Calculated properties

When Ga incorporated on the Si sublattice (site 4 of 5) in orthorhombic GeSi7 in No. 51 (1/28 substitution) is calculated with LDA (remark: doubtful: it includes the strain energy of another functional's geometry), the substitution energy is 0.5 eV.

When monoclinic AlIn7PSb7 in No. 6 is calculated with PBEsol, the formation energy is 0.0 eV/atom.

We ran r²SCAN on P substituting for Ge (next to 1 Ge and 3 Sn) in Sn5Ge7 in P3 (1 in 21) (remark: doubtful) and found that its substitution energy is 0.1 eV.

We ran HSE06 on V2SnO6 in Cm and found that its magnetic moment is 0.2 μB/atom.

We ran HSE06 on a (010)-oriented film of LaAcS4 (with a thickness of about 8 Å, orientation given in the ordered crystal's own axes) and found that its computed band gap is 2.5 eV.

When the (010) surface of monoclinic Mn2La2CGe2 in No. 12 (t_film = 10.2 Å) is calculated with r²SCAN (remark: doubtful), the surface energy is 0.9 J/m2.

When the (110) surface of Sc3RuAg2 in P4/mmm (9.2 Å film) is calculated with r²SCAN, the surface energy is 1.5 J/m2.

When the (010) surface of FrRbO4 in C2/m (6.4 Å film) is calculated with HSE06 (remark: doubtful: it includes the strain energy of another functional's geometry), the surface energy is 0.1 J/m2.

When the (10-10) surface of rhombohedral InRuZr6 in No. 148 (t_film = 11.7 Å) is calculated with GAM, the density of states within about 0.2 eV of the Fermi level is 1.264 states/eV per atom.

When a neutral Cu-on-Ag antisite (next to 6 Ag, 2 Al and 4 Cu) in orthorhombic Al2CuAg2 in No. 44 (supercell of 35 atoms) is calculated with PBEsol, the density of states within about 0.4 eV of the Fermi level is 0.307 states/eV per atom.

We ran r²SCAN on Ga incorporated on the Zn sublattice (next to 10 Zn) in triclinic Zn11HfMg in No. 2 (1/22 substitution) and found that its density of states within about 0.4 eV of the Fermi level is 0.220 states/eV per atom.

When Fe3RuGa2 in P1 is calculated with PBEsol (remark: doubtful: it relaxed to a cell whose proportions differ from the given one's by over 8%), the density of states within about 0.4 eV of the Fermi level is 0.897 states/eV per atom, the spin polarisation near the Fermi level is -26.76 %, the largest spin moment on one atom is 2.485 μB and the energy of mixing from Fe2Ga and Ru2Ga in the Cmcm structure is 37.16 meV/atom.

We ran r²SCAN+D3(BJ) on a neutral O interstitial in ZnNbF6 in P312 (24-atom cell, from the pure elements) and found that its formation energy is -4.3 eV.

When a neutral Ag-on-Ga antisite in Sc2AgGa in P4/mmm (32-atom cell, from the pure elements) is calculated with r²SCAN, the formation energy is 0.8 eV.

We ran HSE06 on the (100) surface of orthorhombic AlAgS2 in No. 33 (t_film = 16.4 Å) and found that its surface energy is 0.5 J/m2.

When monoclinic Al2InPd8 in No. 12 is calculated with PBEsol, the formation energy is -0.6 eV/atom.

We ran r²SCAN on the (100) surface of BaAg2SiS2Te2 in C2 (17.8 Å film) (remark: doubtful: the cells may differ in a second way, such as a distortion that only some of them made, so their differences needn't come from the stated change) and found that its ionization potential is 5.3 eV.

When a neutral missing Zn atom in tetragonal ZnPt2MgBa in No. 119 (25-atom supercell, elemental reference states) is calculated with r²SCAN+SOC (remark: doubtful: it includes the strain energy of another functional's geometry), the formation energy is 1.6 eV.

We ran rev-vdW-DF2 on W incorporated on the Ti sublattice in trigonal RhTiAs in No. 157 (1/9 substitution) and found that its density of states within about 0.4 eV of the Fermi level is 0.631 states/eV per atom.

We ran v2-sregTM on hexagonal SnNiLa3 in No. 194 and found that its density of states within about 0.2 eV of the Fermi level is 1.098 states/eV per atom.

When Al8N4P2SbAs in Pm is calculated with HSE06, the computed band gap is 0.0 eV.

When the (111) surface of cubic Rh6Sc2B in No. 225 (t_film = 13.7 Å) is calculated with HSE06, the computed band gap is 0.0 eV.

We ran PBEsol on Ga incorporated on the Pt sublattice in tetragonal Ni9Pt2Fe in No. 123 (1/8 substitution) and found that its substitution energy is -0.9 eV.

We ran HSE06 on orthorhombic Ga2In2P3As in No. 42 and found that its computed widest gap near the Fermi level is 1.437 eV and its computed gap between filled and empty levels is 1.437 eV.